DFT results

When a C atom (in CHF2; bonded to H and 2 F, and to C of the surface) of reacted CF2 (turned into CHF2 (with H from the slab, on C)) on α-cristobalite SiO$_{2}$(101) surface with 2.4 OSi(CH3)3 and 2.4 OH groups per nm² (adsorption density 0.61 nm⁻²) is calculated with PBEsol ΔSCF on r2SCAN+rVV10 geometries (remark: not checked against measurements; one of several forms of this termination; other products may be lower), the C 1s chemical shift referenced to the carbon atom bonded to 2 F in the free CF$_{2}$ molecule is -3.37 eV.